First-principles data

CdPb3S4 in Imm2, (100) facet, 4.1 Å thick film
functional: HSE12+SOC
electron affinity: 2.79 eV

KCs2I3, (11-20) slab, thickness ≈ 10 Å, indexed as {110} in the underlying cubic cell, Na substituted for the outermost Cs
functional: SG4
electron affinity: 2.20 eV

BaZnO2 in Pna21, (010) surface, 7.3 Å film
functional: r2SCAN
electron affinity: 1.61 eV

Hg3ZnS4, (010) film, about 8 Å thick (on the ordered crystal's own axes), with Se for the outermost S
functional: HSEsol
electron affinity: 4.28 eV

MnRbO4 in Pnma, (001) facet, 7.6 Å thick film
functional: PBEsol
electron affinity: 5.25 eV

Mo2WS5Te, neutral V_S center (site 5 of 5) in a sheet, periodic cell with 27 atoms
functional: PBEsol
remark: doubtful
electron affinity: 4.18 eV

PtVSe3Te in Pm, nanosheet, 1-layer slab
functional: HSE06+D3(BJ)
remark: doubtful
electron affinity: 5.00 eV

ordered Hg0.8Zn0.2S in I-4m2, (100) facet, 8.1 Å thick film
functional: LDA
electron affinity: 4.98 eV

WSrO4, (010) slab, ~12 Å thick, indexed on the ordered crystal's axes
functional: WC
electron affinity: 2.88 eV

InAlS3 in Cmc21, sheet, 1 layer
functional: rVV10
electron affinity: 5.04 eV

Bi2SSe2 in Pnma, (010) surface, 6.1 Å film
functional: HSE06
electron affinity: 3.42 eV

pyroxene-type GaBiO3, (001) facet, 14.9 Å thick film
functional: PBEsol
electron affinity: 3.01 eV